Computed values

Formula; Symmetry; System; Method; Remark; Heat of formation [eV per atom]
thallium aluminum tungsten oxide TlAlW₂O₈; P3̄m1, #164; -; DFT-PBEsol; -; -2.21
ZnInGaSe₃Te; P1, #1; P1 order with 67% unlike pairs; DFT-PBEsol; -; -0.51
yttrium indium iridium oxide YInIr₂O₇; Imma, #74; -; DFT-PBEsol; -; -1.68
Mg₂Cd₂TeSe₃; Pm, #6; -; r²SCAN+D3(BJ)-ATM; doubtful: it includes the strain energy of another functional's geometry; -1.01
yttrium indium carbide Y₂InC; P6₃/mmc, #194; -; DFT-r2SCAN; -; -0.58
CsHg2GaTe4; I222; -; PBEsol+D3(BJ); doubtful: it relaxed to a cell whose proportions differ from the given one's by over 8%; -0.35
Cu₂ZnGeS₂Se₂; Fmm2, #42; -; SOGGA11; -; -0.25
Eu-Au-Bi compound EuAuBi; P6₃/mmc, #194; -; DFT-r2SCAN; -; -0.82
Ba₂Pd₆GeAs; R3̄m, #166; -; optB86b-vdW; doubtful: it includes the strain energy of another functional's geometry; -0.63
Y2PdZn; P4/mmm; -; r²SCAN-L; -; -0.61
ScRh4In3; R-3m; -; DFT-HSE06; -; -0.89
InAl₅P₂As₄; P3m1, #156; -; DFT-HSE06; -; -0.59